Computed values

Pb4Zn4Se2Te3S3 [No. 6] was studied in DFT-PBEsol (remark: doubtful: the result may have an error that comes from the set-up or the analysis), where its mean distance from the Zn site to its first shell of neighbours equals 2.847 Å.
Ag7Zn3 [No. 12] was studied in DFT-r2SCAN, where its mean distance from the Zn site to its first shell of neighbours equals 2.808 Å.